Simulation summary

Within PBE+U, Ba2MnF6 [Cmce] is found to have an average volume per atom of 18.5 Å^3/atom.
Si7C4Ge3 [Cm] was studied in PET-OMAD-S (machine-learned potential), where its average volume per atom equals 14.0 Å^3/atom.
Within MACE-MPA-0 (machine-learned potential), GeSSe [I212121] is found to have an average volume per atom of 26.9 Å^3/atom.
B2SbN [P-4m2] was studied in DFT-PBE, where its average volume per atom equals 12.2 Å^3/atom.